DFT-r2SCAN gives the (112̄0) facet of calcium zirconium phosphide CaZrP₂ (R3m) (9.4 Å thick film) a mean distance to the nearest neighbour of 2.631 Å, a distance between the film's outermost nuclei of 7.901 Å and a shortest distance between two atoms of 2.502 Å.
PET-OMAD-S (machine-learned potential) gives La₄Zn₄SiGe₃ (Imm2) a bulk modulus of 73 GPa.
DFT-HSE06 gives intermetallic Mg₃ZnIn(001) (C2/m) (9.3 Å thick film) a theoretical band gap of 0.00 eV.
HSE06+D3(BJ) gives a two-dimensional crystal of In₇GaSe₅S₃ (Pm) (2-layer) a theoretical band gap of 1.95 eV.
DFT (LDA) gives a neutral F interstitial in NbW2ReSe8 (Imm2) (24-atom cell, from the pure elements) (remark: doubtful: it includes the strain energy of another functional's geometry) a formation energy of -0.51 eV.
DFT-PBEsol gives U₂SbN₂ (P3̄m1) a lattice constant a of 3.814 Å and a lattice constant c of 7.139 Å.
DFT-PBEsol predicts that a neutral Ag-site vacancy (site 1 of 2) in scandium silver gallium sulfide ScAg₂GaS₄ (I4̄) (32-atom cell, μ_i = μ_i(pure element)) has a formation energy of 1.40 eV.
DFT-r2SCAN predicts that Mo incorporated on the Hf sublattice in hafnium titanium germanide HfTiGe (P31m) (1 in every 9 substituted) has a lattice constant a of 7.002 Å, a lattice constant c of 3.681 Å, a mean distance from the doped site to its 11 nearest neighbours of 2.927 Å and a change in volume per atom of -1.579 %.